When Ba3Ge2C6H3 (#156) is calculated with DFT-r2SCAN, the resistivity at 300 K is 17.4 μΩ cm.
When SrIn2 (#74) is calculated with DFT-r2SCAN, the resistivity at 300 K is 41.1 μΩ cm.
We ran DFT-r2SCAN on BaNi2P2 (I4/mmm) and found that its resistivity at 300 K is 33.3 μΩ cm.
When ZrGaAl2 (I4/mmm) is calculated with DFT-r2SCAN, the resistivity at 300 K is 11.3 μΩ cm.
When CaNiSi3 (#107) is calculated with DFT-PBEsol, the resistivity at 300 K is 17.0 μΩ cm.
We ran DFT-PBEsol on Th2Sb2AsSe (P4mm) and found that its resistivity at 300 K is 12.1 μΩ cm.
We ran DFT-r2SCAN on IrCuBe2 (P4/mmm) and found that its resistivity at 300 K is 6.9 μΩ cm.
We ran DFT-PBEsol on Pd5InAs (#123) and found that its resistivity at 300 K is 11.6 μΩ cm.
We ran DFT-PBEsol on YAlSi (#194) and found that its resistivity at 300 K is 22.3 μΩ cm.
When Li2MgHg (#225) is calculated with DFT-r2SCAN, the resistivity at 300 K is 10.4 μΩ cm.
When YbAuSi (Imm2) is calculated with DFT-r2SCAN, the resistivity at 300 K is 22.2 μΩ cm.
When Li3Cu2P2 (#166) is calculated with DFT-PBEsol, the resistivity at 300 K is 29.1 μΩ cm.
We ran DFT-PBEsol on TiMoH4 (R-3m) and found that its resistivity at 300 K is 22.6 μΩ cm.
When CuAu2 (#139) is calculated with DFT-PBEsol, the resistivity at 300 K is 3.1 μΩ cm.
We ran DFT-r2SCAN on WTc2Sn (Fm-3m) and found that its resistivity at 300 K is 24.1 μΩ cm.
When LiPt2Cu2 (#166) is calculated with DFT-r2SCAN, the resistivity at 300 K is 4.4 μΩ cm.
We ran DFT-r2SCAN on ZrNiBe4 (#187) and found that its resistivity at 300 K is 22.6 μΩ cm.
When CsCl-type YbZn is calculated with DFT-r2SCAN, the resistivity at 300 K is 11.7 μΩ cm.
We ran DFT-PBEsol on CaNi3Zn2 (P6/mmm) and found that its resistivity at 300 K is 10.8 μΩ cm.
We ran DFT-PBEsol on Ti2IrB2 (Cmmm) and found that its resistivity at 300 K is 18.7 μΩ cm.
We ran DFT-r2SCAN on CaSn (#63) and found that its resistivity at 300 K is 39.3 μΩ cm.
We ran DFT-r2SCAN on MgTiRh2 (#225) and found that its resistivity at 300 K is 13.7 μΩ cm.
We ran DFT-PBEsol on hexagonal NiSb and found that its resistivity at 300 K is 8.6 μΩ cm.
When Y2ON (#166) is calculated with DFT-r2SCAN, the resistivity at 300 K is 14.9 μΩ cm.